Within rev-vdW-DF2, IrF$_6$ on CH$_3$-precovered Ir(211) (6.4 CH$_3$/nm²) (in-plane cell area 1.09 nm²) (remark: this method missed its lab check on clean surfaces; an adsorbed state may be short-lived; it binds differently on the clean surface) is found to have a shift in adsorption energy vs. the clean surface (positive if weaker) of 0.49 eV.
Within rev-vdW-DF2, Co(acac)2 adsorbed on Co/Si-terminated CoSi(100) precovered with 5.1 CH3 per nm² (1.56 nm² cell, acac: acetylacetonate) (remark: this method missed its lab check on clean surfaces; it binds differently on the clean surface) is found to have a shift in adsorption energy vs. the clean surface (positive if weaker) of 2.19 eV.
Within RPBE//rev-vdW-DF2, HCOO adsorbed on Ru(10-15) precovered with 1.8 acac per nm² (1.69 nm² cell, acac: acetylacetonate) (remark: the same calculation in rev-vdW-DF2 missed its lab check on clean surfaces; the clean surface's cell may differ in width) is found to have a shift in adsorption energy vs. the clean surface (positive if weaker) of 0.17 eV.
Si2H6 adsorbed on Si-terminated Mo3Si(110) precovered with 8.9 Cl per nm² (1.35 nm² cell) was studied in optB88-vdW//rev-vdW-DF2 (remark: the same calculation in rev-vdW-DF2 missed its lab check on clean surfaces; an adsorbed state may be short-lived; an adsorbate has partly split; it binds differently on the clean surface), where its shift in adsorption energy vs. the clean surface (positive if weaker) equals 1.19 eV.
adsorbed SiH$_2$I$_2$ on the Si-terminated (111) surface of C54-phase TiSi$_2$ at a CH$_3$ precoverage of 10.3 nm⁻² (in-plane cell area 1.36 nm²) was studied in rev-vdW-DF2 (remark: this method missed its lab check on clean surfaces; the surface itself rearranges; the layer rearranges into a lower form than its reference; a pose with a barely broken bond is lower; an adsorbed state may be short-lived; it may split as it lands; the layer has a lower arrangement that the search missed; may include a further rebuilding of the surface; it binds differently on the clean surface), where its shift in adsorption energy vs. the clean surface (positive if weaker) equals 0.07 eV.
Within optB88-vdW//rev-vdW-DF2, MoBr$_4$ on Si-terminated tetragonal MoSi$_2$(112) with 8.1 preadsorbed Cl atoms per nm² (in-plane cell area 1.24 nm²) (remark: the same calculation in rev-vdW-DF2 missed its lab check on clean surfaces; the surface itself rearranges; it may split as it lands; the layer has a lower arrangement that the search missed; may include a further rebuilding of the surface; it binds differently on the clean surface) is found to have a shift in adsorption energy vs. the clean surface (positive if weaker) of 2.33 eV.
SiH$_2$I on the Si-terminated CoSi$_2$(111) surface with a precoverage of 3.4 EtCp per nm² (in-plane cell area 1.49 nm²) was studied in r²SCAN+rVV10//rev-vdW-DF2 (remark: the same calculation in rev-vdW-DF2 missed its lab check on clean surfaces; the layer rearranges into a higher form than its reference, and a lower one may exist; the layer has a lower arrangement that the search missed; the clean surface's cell may differ in width), where its shift in adsorption energy vs. the clean surface (positive if weaker) equals 0.44 eV.
Within rev-vdW-DF2, COOH adsorbed on Mo(321) precovered with 1.2 C6H6 per nm² (1.67 nm² cell) (remark: this method missed its lab check on clean surfaces; the clean surface's cell may differ in width) is found to have a shift in adsorption energy vs. the clean surface (positive if weaker) of -0.03 eV.
Al(CH$_3$)$_2$Cl on Al-terminated Al$_3$Ti(110) with 8.6 Br atoms per nm² preadsorbed (in-plane cell area 1.4 nm²) was studied in RPBE//rev-vdW-DF2 (remark: the same calculation in rev-vdW-DF2 missed its lab check on clean surfaces; the surface itself rearranges; the layer rearranges into a lower form than its reference; an adsorbate has partly split; an adsorbed state may be short-lived; may include a further rebuilding of the surface; it binds differently on the clean surface), where its shift in adsorption energy vs. the clean surface (positive if weaker) equals 0.54 eV.
Within rev-vdW-DF2, Ni(dmap) adsorbed on Ni/Si-terminated NiSi(111) precovered with 13.0 Si per nm² (1.54 nm² cell, dmap: 1-dimethylamino-2-propoxide) (remark: this method missed its lab check on clean surfaces; the surface itself rearranges; the search may have missed a lower arrangement of the layer; the clean surface's cell may differ in width) is found to have a shift in adsorption energy vs. the clean surface (positive if weaker) of 0.18 eV.
Within r²SCAN+rVV10//rev-vdW-DF2, Al(N(CH3)2)3 adsorbed on Al/Ni-terminated NiAl(110) precovered with 3.0 (EtCp) per nm² (in-plane cell area 1.64 nm²) (remark: the same calculation in rev-vdW-DF2 missed its lab check on clean surfaces; it may split as it lands; it binds differently on the clean surface) is found to have a shift in adsorption energy vs. the clean surface (positive if weaker) of 1.86 eV.
Within optB88-vdW//rev-vdW-DF2, RuCl2(CO)3 adsorbed on the CH3-precovered Al-terminated RuAl(100) surface (5.6 CH3/nm²) (supercell area of 1.07 nm²) (remark: the same calculation in rev-vdW-DF2 missed its lab check on clean surfaces; the layer rearranges into a higher form than its reference, and a lower one may exist; an adsorbed state may be short-lived; it may split as it lands; it binds differently on the clean surface) is found to have a shift in adsorption energy vs. the clean surface (positive if weaker) of 1.68 eV.
Rh(CO)$_2$(ads) on I-precovered Rh(111) with an I areal density of 2.5 × 10^14 cm⁻² (in-plane cell area 1.57 nm²) was studied in r²SCAN+rVV10//rev-vdW-DF2 (remark: the same calculation in rev-vdW-DF2 missed its lab check on clean surfaces; a ligand is bound by another atom than usual; the slab's lower magnetic state isn't used; the clean surface's cell may differ in width), where its shift in adsorption energy vs. the clean surface (positive if weaker) equals 0.01 eV.
WO$_2$Cl$_2$ on the Si-terminated (112) surface of tetragonal WSi$_2$ bearing 4.8 CH$_3$ species per nm² (in-plane cell area 1.24 nm²) was studied in RPBE//rev-vdW-DF2 (remark: the same calculation in rev-vdW-DF2 missed its lab check on clean surfaces; the surface itself rearranges; the layer rearranges into a higher form than its reference, and a lower one may exist; it may split as it lands), where its shift in adsorption energy vs. the clean surface (positive if weaker) equals 2.81 eV.
Within optB88-vdW//rev-vdW-DF2, Cu(P(CH3)3)(acac) adsorbed on Al-terminated θ-CuAl2(001) precovered with 10.9 Al per nm² (1.83 nm² cell, acac: acetylacetonate) (remark: the same calculation in rev-vdW-DF2 missed its lab check on clean surfaces; the surface itself rearranges; an adsorbed state may be short-lived; it may split as it lands; a bond is so stretched that an adsorbate may be little more than its pieces; the clean surface was searched harder than the layer; it binds differently on the clean surface) is found to have a shift in adsorption energy vs. the clean surface (positive if weaker) of 0.77 eV.
O* on Si-terminated NbSi$_2$(10-12) pre-covered with 13.7 Si nm⁻² (in-plane cell area 1.53 nm²) was studied in r²SCAN+rVV10//rev-vdW-DF2 (remark: the same calculation in rev-vdW-DF2 missed its lab check on clean surfaces; the surface itself rearranges; the layer has a lower arrangement that the search missed), where its shift in adsorption energy vs. the clean surface (positive if weaker) equals 0.04 eV.
ScCl3 adsorbed on Al/Sc-terminated Al3Sc(111) precovered with 8.6 CH3 per nm² (1.16 nm² cell) was studied in RPBE//rev-vdW-DF2 (remark: the same calculation in rev-vdW-DF2 missed its lab check on clean surfaces; the layer rearranges into a higher form than its reference, and a lower one may exist; it binds differently on the clean surface), where its shift in adsorption energy vs. the clean surface (positive if weaker) equals 0.99 eV.